Compound & Space group & Case & Theory & Remark & Result \\
\hline
PbS (100) covered by tetragonal GeO$_{2}$ (100) & - & - & r2SCAN+rVV10 with HSE06 band edges & this method missed its lab check & conduction offset (film less substrate) -0.25 eV \\
MnFe$_{4}$Ni$_{15}$ & P4/mmm, no. 123 & - & r2SCAN + SOC & - & orbital moments (spins along c, Mn) 0.013 μB; orbital moments (spins along a, Mn) 0.014 μB \\
C$_{3}$H$_{3}$KO$_{3}$ & P2$_{1}$/c, no. 14 & n-type carriers & HSE06 + SOC & - & Seebeck coefficient at 900 K (doping 1e+18 per cm³) -754 μV/K; Seebeck coefficient at 900 K (doping 1e+19 per cm³) -556 μV/K; Seebeck coefficient at 900 K (doping 1e+20 per cm³) -358 μV/K; Seebeck coefficient at 900 K (doping 1e+21 per cm³) -166 μV/K \\
BaAu$_{4}$Ga$_{4}$ & P4$_{2}$/nmc, no. 137 & 197Au Mössbauer spectroscopy & r²SCAN & - & quadrupole splitting (Au) -1.11 mm/s; field gradient Vzz (Au) -10.4 ×10²¹ V/m²; field gradient's asymmetry (Au) 0.20 \\
Bi$_{3}$Ga$_{5}$O$_{12}$ & Ia$\bar{3}$d, no. 230 & Bi$_\text{Ga}$, site 16a at 0 0 0, in the growth that favours it most & r2SCAN with HSE06 band edges & further charges may be stable & formation energy with Fermi level at valence band top (charge +1) -0.04 eV \\
VZn$_{3}$ & R$\bar{3}$m, no. 166 & - & r2SCAN + SOC & - & orbital moments (spins along [0.29 −0.29 1], V) -0.021 μB \\
Na$_{4}$Rh$_{3}$VS$_{8}$ & R$\bar{3}$m, no. 166 & - & r²SCAN & - & mean Bader basin volume (Na) 9.0 Å³; mean Bader basin volume (Rh) 14.3 Å³; mean Bader basin volume (V) 9.8 Å³; mean Bader basin volume (S) 24.5 Å³ \\
NaCrVSe$_{4}$ & Pm, no. 6 & - & r2SCAN + SOC & - & magnetic anisotropy constant 0.0025 MJ/m³; magnetic anisotropy energy 0.0013 meV per magnetic atom \\
Cu$_{2}$CdSnSe$_{2}$S$_{2}$ & C2, no. 5 & - & r²SCAN & - & rms displacement at 298 K (Sn, a) 0.097 Å; rms displacement at 298 K (Sn, b) 0.101 Å; rms displacement at 298 K (Sn, c) 0.101 Å; rms displacement at 298 K (Se, a) 0.107 Å; rms displacement at 298 K (Se, b) 0.108 Å; rms displacement at 298 K (Se, c) 0.106 Å \\
CoNiP & F$\bar{4}$3m, no. 216 & - & r²SCAN & - & interband ε2 (0.75 eV) 27 \\
Nb$_{2}$SiTe$_{4}$ & P2$_{1}$/c, no. 14 & As$_\text{Te}$, site 4e at 0.38 0.52 0.62 & HSE06 & - & transition level above valence band (0/-1) 0.06 eV; transition level below conduction band (0/-1) 0.31 eV \\
NaCu(SO$_{4}$)F & C2/c, no. 15 & - & r²SCAN & - & rms displacement at 298 K (Na, a) 0.227 Å; rms displacement at 298 K (Na, b) 0.101 Å; rms displacement at 298 K (Na, c) 0.355 Å; rms displacement at 298 K (Cu, a) 0.120 Å; rms displacement at 298 K (Cu, b) 0.091 Å; rms displacement at 298 K (Cu, c) 0.079 Å \\
Fe$_{6}$NiIr & Cmmm, no. 65 & 193Ir Mössbauer spectroscopy & r²SCAN & - & quadrupole splitting (Ir) 1.84 mm/s; field gradient Vzz (Ir) 11.8 ×10²¹ V/m²; field gradient's asymmetry (Ir) 0.28 \\
TaN on AlGaSb2(001) & - & - & r²SCAN & - & interface energy 0.86 J/m² \\
FeVSe$_{3}$ & P2$_{1}$, no. 4 & - & r2SCAN+rVV10 & - & electron mass (at 14° from [10−1]) 4.7 m_e; electron mass (along b) 5.1 m_e; electron mass (at 34° from the normal to the bc plane) 15 m_e \\
TiVCu & P4/nmm, no. 129 & - & r2SCAN + SOC & - & magnetic anisotropy constant 0.012 MJ/m³; magnetic anisotropy energy 0.0033 meV per magnetic atom \\